First-principles data

crystal, space group, case, method, remark, result
Cs2GeCl6, "Fm-3m, #225", "(111) surface plane, 11.4 Å thick", PET-MAD-S 1.6 (machine-learned potential), -, specific surface energy 0.10 J/m^2
Nb2WMo2, I4/mmm, -, DFT-PBE, without LO-TO splitting, highest optical phonon frequency at Γ 261 1/cm
W2Mo2Te5SSe2, "Cm, #8", "neutral tellurium-site vacancy (site 5 of 5), relative to the pure elements, supercell of 24 atoms", PET-MAD-S 1.6 (machine-learned potential), doubtful: it includes the strain energy of another functional's geometry, defect formation energy 2.16 eV
Hf3Zr2N5, "C2/m, #12", "substitutional oxygen on the nitrogen site (next to 6 Hf), 1 out of 15", DFT-PBEsol, -, DOS within ~0.4 eV of EF 0.320 states/eV per atom